tantalum-doped 2H-MoTe2 (P63/mmc) at a doping concentration of 1.6×10²¹ cm⁻³ (12.5% of Mo sites) (ordered uncharged dopants in a bulk layered crystal, r2SCAN+rVV10-optimized lattice of the undoped material, spin-orbit effects ignored) was studied in r2SCAN on r2SCAN+rVV10 geometries (remark: not checked against measurements), where its number of free holes per dopant equals 1.
Within PBE0-D3(BJ)/SMD//B3LYP-D4 with no outer waters, the aqueous conversion of [RuF2(OH)3(H2O)]⁻ (octahedral, triplet) to [RuF2(OH)3]⁻ (trigonal bipyramidal, singlet) (mass-balanced with liquid-phase water) (remark: not checked against measurements) is found to have a standard Gibbs energy change at 25 °C of 21.6 kJ/mol.
Within ωB97M-V//ωB97X-D3(BJ), gaseous GeH2(py) (name: dihydrido(pyridine)germanium) is found to have a change in the cation's energy on relaxing from the neutral's geometry of -0.74 eV and a change in the anion's energy on relaxing from the neutral's geometry of -0.25 eV.
Within DLPNO-CCSD(T)/CBS//B3LYP-D4 plus ωB97M-V/SMD solvation with no outer waters, the substitution of NH3 for H2O in aqueous [Pd(NH3)(H2O)3]²⁺ to form [Pd(NH3)2(H2O)2]²⁺ (remark: the same calculation in ωB97M-V/SMD missed its lab check; the method's mean absolute error on like measurements is 9.5 log units) is found to have a log10 of the binding constant at 25 °C of 14.1.